DFT results

crystal & space group & case & method & result \\
\hline
SnGeSi & No. 164 & neutral Si on the Sn site, 24-atom supercell & LDA & DOS within ~0.4 eV of E$_F$ 0.196 states/eV per atom \\
SrPb$_2$C$_3$O$_9$ & No. 5 & - & r2SCAN & crystal density 5.285 g cm⁻³; mean nearest-neighbour distance 1.528 Å; unit cell dimension a 13.15 Å; cell length b 5.102 Å; c 6.638 Å; angle between the a and c axes of the conventional cell 105.7 ° \\